With LDA, we obtain for Sc2TeSeCl2 in C2/c (remark: doubtful) an orientationally averaged effective hole mass (harmonic average) of 0.407 m₀. Calculations on KScSeTe in R3m with r²SCAN yield an orientationally averaged effective hole mass (harmonic average) of 0.358 m₀.